First-principles data

At the HSE06 level, Na2PtTe2 (Cmc2_1) shows a calculated band-gap energy of 1.42 eV.